DFT results

Within r2SCAN with HSE06 band edges, interstitial Cu in zinc-blende GeSi [F-43m] (remark: a lower state may be missing) is found to have a most positive thermodynamically stable charge state of 1 e and a lowest stable charge state q of 0.00 e.
Within r2SCAN with HSE06 band edges, zirconium replacing aluminum in Al7BN8 [Cm, #8] (ordered-alloy cell, site 4b, N coordination number 4, mean interatomic distance to these N atoms 1.90 Å) (remark: this method missed its lab check) is found to have a most positive thermodynamically stable charge state of 1 e and a lowest stable charge state q of -1 e.
A chlorine interstitial defect in rhombohedral aluminium trifluoride was studied in HSE06 (remark: a lower state may be missing; the carriers may be the host's own; a charge may not be stable; the guest may have taken a host atom's site; this method missed its lab check), where its most positive thermodynamically stable charge state equals 3 e.
Within DD-RSH-CAM, interstitial Ar in hexagonal La2O3 [P-3m1] (remark: the carriers may be the host's own; a lower state may be missing; the guest may have taken a host atom's site; a further charge may be stable; this method missed its lab check) is found to have a most positive thermodynamically stable charge state of 2 e.
Within HSE06, interstitial Ta in BN [F-43m] (remark: a lower state may be missing; the guest may have taken a host atom's site; a further charge may be stable; this method missed its lab check) is found to have a most positive thermodynamically stable charge state of 5 e.
Within HSE06, ruthenium replacing hafnium in zircon-type hafnium(IV) silicate is found to have a most positive thermodynamically stable charge state of 2 e and a lowest stable charge state q of -4 e.
Arsenic replacing hafnium in ordered Hf0.5Zr0.5O2 [Cmmm, #65] was studied in DD-RSH-CAM (remark: this method missed its lab check), where its most positive thermodynamically stable charge state equals 1 e and its lowest stable charge state q equals -1 e.
Within r2SCAN+rVV10 with HSE06 band edges, germanium replacing gallium in zinc-blende gallium(III) antimonide (remark: this method missed its lab check) is found to have a most positive thermodynamically stable charge state of 1 e and a lowest stable charge state q of 0.00 e.
Arsenic replacing silicon in β-moly disilicide [P6_222, #180] was studied in DD-RSH-CAM (remark: a further charge may be stable; this method missed its lab check), where its most positive thermodynamically stable charge state equals 1 e and its lowest stable charge state q equals 0.00 e.
F on O's site in tetragonal PbTiO3 [P4mm] (on the 1b site with 1 Ti neighbours at a mean 1.76 Å) was studied in r2SCAN with HSE06 band edges (remark: a further charge may be stable; this method missed its lab check), where its most positive thermodynamically stable charge state equals 1 e and its lowest stable charge state q equals 0.00 e.
Within DD-RSH-CAM, carbon replacing aluminum in ordered In0.75Al0.25As [P-43m, #215] (ordered alloy) (remark: this method missed its lab check) is found to have a most positive thermodynamically stable charge state of 1 e and a lowest stable charge state q of 0.00 e.
Within HSE06, germanium replacing gallium in beta-gallium sesquioxide (Wyckoff position 4i, 4-fold coordinated by O, average bond length 1.85 Å) (remark: this method missed its lab check) is found to have a most positive thermodynamically stable charge state of 1 e and a lowest stable charge state q of 0.00 e.
Within HSE06, phosphorus replacing silicon in ordered Ge0.25Si0.75 [P-4m2, #115] (ordered alloy, 4-fold Si-coordinated 1c site, mean host bond length 2.36 Å) (remark: a further charge may be stable; this method missed its lab check) is found to have a most positive thermodynamically stable charge state of 1 e and a lowest stable charge state q of 0.00 e.
Within r2SCAN with HSE06 band edges, platinum replacing carbon in 3C-carborundum [F-43m, #216] is found to have a most positive thermodynamically stable charge state of 2 e and a lowest stable charge state q of 0.00 e.
Sb on Ge's site in free-standing monolayer GeS (puckered) was studied in dielectric-dependent range-separated hybrid r2SCAN, where its maximum stable defect charge q_max equals 1 e and its minimum stable defect charge q_min equals -1 e.
Within dielectric-dependent range-separated hybrid r2SCAN, Cr_Mo–V_Se complex in free-standing monolayer 2H-MoSe2 is found to have a maximum stable defect charge q_max of 1 e and a minimum stable defect charge q_min of -1 e.